DFT results

crystal, symmetry, method, calculated smallest direct gap [eV]
Ba2N6BrCl, Pm, HSE12s, 5.626